Calculated properties

With transition-state theory on optB88-vdW//r²SCAN+rVV10, we obtain for the reaction Mo(CO)6 → Mo(CO)5* + CO* at a full inhibitor layer of (dimethylamino)dimethyl(octyl)silane (bound by SiMe2(nOct)(NMe2) → SiC12H28N* + ½ H2; 1.1 per nm²) on bare TiN(100) slab (A = 1.78 nm², P = 10 Pa) (remark: not checked against measurements; from a constrained structure, not a true saddle; its electronic state is in doubt; with estimated vibrations) a log10 of the backward rate constant (s⁻¹) at 250 °C of 12.8.